Formula & Space group & Functional & Remark & ΔH$_{f}$ [eV per atom] \\
\hline
RbTlMg$_{2}$F$_{6}$ & No. 123 & DFT (PBEsol) & - & -3.06 \\
YScO$_{3}$ & No. 156 & MACE-MPA-0 (machine-learned potential) & - & -3.59 \\
Cs$_{2}$NbPAs & No. 71 & SevenNet-l3i5 (machine-learned potential) & doubtful: it relaxed to a cell whose proportions differ from the given one's by over 8% & -0.17 \\
WHfO$_{4}$ & No. 14 & LAK & doubtful: it includes the strain energy of another functional's geometry & -2.79 \\
In4GaAl2P7 & R3m & MACE-MPA-0 (machine-learned potential) & - & -0.34 \\
ScPO$_{4}$ & No. 82 & DFT (r2SCAN) & - & -3.02 \\
NbW4 & C2/m & PET-MAD-S 1.6 (machine-learned potential) & - & -0.03 \\
Ba$_{2}$PbHfO$_{6}$ & No. 123 & DFT (r2SCAN) & - & -2.85 \\
RhCu & No. 187 & DFT (PBE) & - & 0.11 \\
Pb4Si3C & P3m1 & DFT (PBEsol) & doubtful: it includes the strain energy of another functional's geometry & 0.80 \\
SiGe & Cm & PET-OMAD-S (machine-learned potential) & - & 0.01 \\
MnCuCo2Pt2Ni2 & P4/mmm & DFT (PBE) & - & -0.03 \\
Ge$_{2}$GaSbTe$_{5}$ & No. 8 & rev-vdW-DF2 & doubtful: this method may have relaxed the cell to another structure than the given one & -0.08 \\
Na3Li2Cl5 & C2/m & DFT (PBEsol) & doubtful: it includes the strain energy of another functional's geometry & -1.85 \\
BaSrZr$_{2}$O$_{6}$ & No. 65 & SevenNet-0 (machine-learned potential) & - & -3.25 \\
Hf$_{3}$Zr$_{2}$N$_{5}$ & No. 166 & SevenNet-0 (machine-learned potential) & - & -1.76 \\
GeSi$_{2}$C$_{2}$Sn & No. 44 & DFT (PBE) & - & 0.25 \\
CoNiSn & P3m1 & DFT (r2SCAN) & doubtful: it includes the strain energy of another functional's geometry & 0.05 \\
HfZrRu$_{2}$O$_{8}$ & No. 21 & DFT (PBEsol) & not the ground state & -2.16 \\
InGa$_{3}$N$_{4}$ & No. 156 & PET-OMat-S+D3(BJ) (machine-learned potential) & - & -0.42 \\
CuZnO$_{2}$ & No. 156 & DFT (PBE) & - & -0.87 \\
FeCoB$_{2}$ & No. 26 & DFT (LDA) & - & -0.52 \\
LiGeSi & No. 160 & PBE+D3 & - & -0.07 \\
La$_{2}$FeTiS$_{6}$ & No. 225 & DFT (PBEsol) & - & -1.43 \\
MoSnTe$_{4}$ & No. 156 & rev-vdW-DF2 & - & 0.01 \\
Hf2AlC MAX phase & P63/mmc & DFT (LDA) & doubtful: it includes the strain energy of another functional's geometry & -0.73 \\
Mg2AlTaO6 & P4/mmm & MACE-MPA-0+D3(BJ) (machine-learned potential) & - & -2.70 \\
Hg$_{2}$Zn$_{2}$S$_{3}$Se & No. 156 & DFT (r2SCAN) & doubtful: it includes the strain energy of another functional's geometry & -0.56 \\
MoVSe4 & P-6m2 & rev-vdW-DF2 & - & -0.70 \\
HfZr$_{2}$TiSe$_{8}$ & No. 111 & DFT (PBE) & - & -1.03 \\
SbNbO$_{4}$ & No. 52 & MACE-MPA-0 (machine-learned potential) & - & -2.24 \\
Tl$_{2}$LiInCl$_{6}$ & No. 123 & DFT (PBEsol) & - & -1.21 \\